Calculated properties

When alpha-ThC2 (space group C2/c) is calculated with r2SCAN+rVV10, the magnetic moment is 0.00 μB per atom.
We ran r²SCAN on Nb5Si3C (space group P63/mcm) and found that its magnetic moment is 0.00 μB per atom.
When Mg4Rh3Sb (space group Im-3m) is calculated with r²SCAN, the magnetic moment is 0.00 μB per atom.
When MoTcP2 (space group P-6m2) is calculated with r²SCAN, the magnetic moment is 0.00 μB per atom.